First-principles data

DFT (LDA) gives CdMgF4 in Cmmm (biaxially strained by -3% in the (010) plane) (remark: without LO-TO splitting) a highest zone-center phonon frequency of 612 cm⁻¹.
DFT-PBE gives YSc2In2N5 in R3m (+3% biaxial strain in the (0001) plane) a lattice constant a of 3.429 Å, a lattice constant c of 39.28 Å, a density of 5.961 g/cm³, a mean distance to the nearest neighbour of 2.350 Å, a shortest distance from Sc to its first shell of neighbours of 2.305 Å and a longest distance from Sc to its first shell of neighbours of 2.370 Å.